According to HSE06 on r2SCAN geometries, an In atom (bonded to 5 O; 3.89 Å from the defect) at interstitial H (charge -1; as H on metal; nearest metals Ga at 1.6 Å, Ga at 2.5 Å, In at 2.7 Å, Ga at 3.2 Å and Ga at 3.8 Å) in reduced-density amorphous InGaZnO4 (ρ = 5.24 g cm⁻³) (remark: such values missed their lab check, which had only other elements; a learned potential made the glass; usually not the lowest form at this charge) has a ¹¹⁵In nuclear quadrupole coupling constant (C_Q) of -147 MHz.